Simulation summary

hydroxylated α-Al2O3(0001), with 15.3 bridging OH per nm², band of the antisymmetric C-H stretch of CH3 bonded to O (4 modes per cell) at the reacting site after the step O-H* + SiPh(OMe)3 → O-SiPh(OMe)2* + MeOH, 1.4 nm² cell
functional: PBEsol
remark: not checked against measurements; the product may have lower forms; rough, from few k-points
infrared intensity (per cell, summed over both in-plane directions): 79 km/mol

α-cristobalite SiO2(101) with 4.9 single silanols per nm², band of the umbrella of CH3 bonded to N (mixed with the antisymmetric deformation of CH3 bonded to N; 7 modes per cell) at the reacting site after the step Mg-O-H* + Hf(NMe2)4 → Mg-O-Hf(NMe2)3* + HNMe2 (earlier: MgCp2 binds at O-H and loses Cp as CpH, then H2O replaces the grafted group's Cp with OH, releasing CpH), 1.6 nm² cell
functional: PBEsol
remark: not checked against measurements; the product may have lower forms
infrared intensity (per cell, field normal to the surface): 2.5 km/mol

hydroxylated monoclinic HfO2(-111) with terminal and bridging OH densities of 2.3 and 2.3 nm⁻² respectively, band of the bend of OH bonded to two Hf (the highest in wavenumber of 4 such; one mode per cell) at the reacting site after the step O-HfCl3* + H2O → O-HfCl2(OH)* + HCl (earlier: HfCl4 binds at O-H and loses Cl as HCl), 1.3 nm² cell
functional: rev-vdW-DF2
remark: not checked against measurements; the product may have lower forms
infrared intensity (per cell, field normal to the surface): 53 km/mol

(0001)-oriented β-Si3N4 with 6.0 NH2 and 6.0 NH surface species per nm², band of the Si-H stretch of SiH bonded to two Cl and N (one mode per cell) at the reacting site after the step N-H* + SiHCl3 → N-SiHCl2* + HCl, 1.5 nm² cell
functional: PBEsol
remark: not checked against measurements; the product may have lower forms; rough, from few k-points
infrared intensity (per cell, summed over both in-plane directions): 120 km/mol

hydroxylated hexagonal La2O3(0001), with 10.0 OH per nm², band of the O-H stretch of weakly hydrogen-bonded OH bonded to three La (the higher in wavenumber of 2 such; 2 modes per cell) at the reacting site before the step O-H* + MoO2Cl2 → O-MoO2Cl* + HCl, 1.2 nm² cell
functional: PBEsol
remark: not checked against measurements; one of several forms of this termination
infrared intensity (per cell, field normal to the surface): 13 km/mol

amorphous InGaZnO4 surface with 6.9 OH groups per nm², band of the bend of OH bonded to Ga and In (mixed with the C-C stretch of CH3 bonded to C; the higher in wavenumber of 2 such; 2 modes per cell) at the reacting site after the step O-H* + Si(OEt)4 → O-Si(OEt)3* + EtOH, 1.2 nm² cell
functional: PBEsol
remark: not checked against measurements; one small patch, and a learned potential made the glass; the product may have lower forms; rough, from few k-points
infrared intensity (per cell, summed over both in-plane directions): 190 km/mol

bare Ru(0001), band of the rock of NH2 bonded to two Ru (one mode per cell) at the reacting site before the step NH2* → NH* + H* (earlier: NH2 is adsorbed alone), 1.0 nm² cell
functional: r2SCAN+rVV10
remark: not checked against measurements
infrared intensity (per cell, field normal to the surface): 0.0 km/mol

bare molybdenum (110) substrate, band of the rock of CH3 bonded to N (the 2nd highest in wavenumber of 4 such; one mode per cell) at the reacting site before the step NMe2* → MeN=CH2* + H* (earlier: NMe2 is adsorbed alone), 1.1 nm² cell
functional: r2SCAN+rVV10
remark: not checked against measurements
infrared intensity (per cell, field normal to the surface): 0.0 km/mol

clean 2×1-reconstructed Si(001) surface, band of the symmetric N-H stretch of NH2 bonded to Ge (one mode per cell) at the reacting site after the step NH3(g) → NH2* + H* (at neighbouring atoms of two dimers in one row (bare Ge and bare Ge)), 2.4 nm² cell
functional: PBEsol
remark: not checked against measurements; the product may have lower forms; rough, from few k-points
infrared intensity (per cell, summed over both in-plane directions): 34 km/mol

Ge(100)-(2×1), with one SH and one H on each dimer, and every SH on the same side of the row, band of the skeletal bend at Hf bonded to three N and S (mixed with the skeletal bend at N bonded to two C and Hf; torsion of CH3 bonded to N; one mode per cell) at the reacting site after the step S-H* + Hf(NMe2)4 → S-Hf(NMe2)3* + HNMe2, 1.3 nm² cell
functional: rev-vdW-DF2
remark: not checked against measurements; the product may have lower forms
infrared intensity (per cell, field normal to the surface): 16 km/mol

OH-terminated wurtzite ZnO(0001) (5.6 bridging OH nm⁻²), band of the bend of OH bonded to Mo and Zn (mixed with the Mo-O stretch of OH bonded to Mo and Zn; the lower in wavenumber of 2 such; one mode per cell) at the reacting site after the step O-H* + MoO2Cl2 → O-MoO2Cl* + HCl, 1.1 nm² cell
functional: rev-vdW-DF2
remark: not checked against measurements; the slab has an unscreened polarization field; the product may have lower forms
infrared intensity (per cell, field normal to the surface): 19 km/mol

TiN(111), with a full layer of O in the places of the next N, band of the symmetric Ti-O stretch of O bonded to three Ti (the higher in wavenumber of 2 such; one mode per cell), 0.9 nm² cell
functional: r2SCAN+rVV10
remark: not checked against measurements; an idealized termination
infrared intensity (per cell, field normal to the surface): 140 km/mol